Computed values

| crystal | system | theory | remark | energy relative to AbA BcB stacking [meV per unit cell] | vertical distance between the nearest atomic planes of adjacent layers [Å] |
|---|---|---|---|---|---|
| parallel-stacked bilayer WSe2 in AbA AbA registry | under +2% biaxial strain, stacking listed bottom to top, anions in uppercase | DFT (LDA) | not checked against measurements | 75.58 | 3.809 |